Simulation summary

Calculations on gaseous ZrCl4(OMe2) with PBE0-D3(BJ) yield a total dipole moment of 5.51 D, an E(HOMO) of -8.83 eV, a calculated H-L gap of 6.48 eV, a ZPE of 229.6 kJ/mol, a standard molar entropy at 298 K of 479 J/(mol K) and a harmonic wavenumber of the strongest infrared band of 402 cm-1.

Calculations on gaseous ZrEtCl2 (name: dichloro(ethyl)zirconium) with ωB97M-V without VV10//ωB97X-D3(BJ) yield a total dipole moment of 3.36 D.

Calculations on a two-atom system of uncharged Sb and Pb in free space (lowest-lying state found, taken as positive with the positive pole at Pb) with scalar-relativistic r²SCAN yield a dipole moment at R = 1.5 Å of 0.12 D, a dipole moment at R = 1.6 Å of 0.24 D, a dipole moment at R = 1.8 Å of 0.49 D, a dipole moment at R = 2 Å of 0.79 D, a dipole moment at R = 2.2 Å of 1.15 D and a dipole moment at R = 2.4 Å of 1.56 D.

Calculations on a two-atom system of uncharged Li and Cs in free space (lowest-lying state found, taken as positive with the positive pole at Cs) with scalar-relativistic r²SCAN yield a dipole moment at R = 0.8 Å of 1.13 D, a dipole moment at R = 0.9 Å of 2.06 D, a dipole moment at R = 1 Å of 2.70 D, a dipole moment at R = 1.1 Å of 3.23 D, a dipole moment at R = 1.2 Å of 3.74 D and a dipole moment at R = 1.3 Å of 4.18 D.

Calculations on gaseous Rh(CO) (name: carbonylrhodium) with ωB97M-V without VV10//ωB97X-D3(BJ) yield a total dipole moment of 3.10 D.

Calculations on a two-atom system of uncharged Si and Hf in free space (lowest-lying state found, taken as positive with the positive pole at Hf) with scalar-relativistic r²SCAN yield a dipole moment at R = 2 Å of 2.78 D and a dipole moment at R = 2.2 Å of 3.29 D.

Calculations on gaseous YCl2(OH) with PBE0-D3(BJ) yield a total dipole moment of 3.10 D, an E(HOMO) of -8.71 eV, a calculated H-L gap of 6.38 eV, a ZPE of 37.8 kJ/mol, a standard molar entropy at 298 K of 350 J/(mol K) and a harmonic wavenumber of the strongest infrared band of 660 cm-1.

With ωB97M-V without VV10//ωB97X-D3(BJ), we obtain for gaseous EtOH (name: ethanol) a total dipole moment of 1.59 D and a static electronic polarizability (αxx + αyy + αzz)/3 of 4.98 Å^3.

Calculations on gaseous InF3(py) (name: trifluoro(pyridine)indium) with ωB97M-V without VV10//ωB97X-D3(BJ) yield a total dipole moment of 8.85 D.

Calculations on gaseous Mn(MeCp)(CO) (name: carbonyl(methylcyclopentadienyl)manganese) with ωB97M-V without VV10//ωB97X-D3(BJ) yield a total dipole moment of 1.55 D.

Calculations on gaseous ZnEt(tBu) (name: (tert-butyl)(ethyl)zinc) with ωB97M-V without VV10//ωB97X-D3(BJ) yield a total dipole moment of 0.24 D.

With ωB97X-D3(BJ), we obtain for gaseous RhH(acac)(CH3)(CO) (acac: acetylacetonate) (remark: a species has a lower, rearranged form) a permanent dipole moment of 2.26 D.

With ωB97M-V without VV10//ωB97X-D3(BJ), we obtain for gaseous SnH3(NCO) (name: trihydrido(isocyanato)tin) a total dipole moment of 3.61 D.

Calculations on a two-atom system of uncharged Li and Mg in free space (lowest-lying state found, taken as positive with the positive pole at Mg) with scalar-relativistic r²SCAN yield a dipole moment at R = 0.6 Å of 0.39 D, a dipole moment at R = 0.7 Å of 0.23 D, a dipole moment at R = 0.8 Å of -0.05 D, a dipole moment at R = 0.9 Å of -0.37 D, a dipole moment at R = 1 Å of -0.69 D and a dipole moment at R = 1.1 Å of -0.97 D.

Calculations on gaseous MoCp2Br2 (name: dibromobis(cyclopentadienyl)molybdenum) with ωB97M-V without VV10//ωB97X-D3(BJ) yield a total dipole moment of 7.74 D.

With ωB97X-D3(BJ), we obtain for gaseous RhH2I(CO)3 a permanent dipole moment of 4.13 D.